Calculations on the AuCrO₂(112̄0) surface (space group R3̄m) (4.6 Å slab) with vdW-DF-C09 yield an ionization potential of 4.52 eV.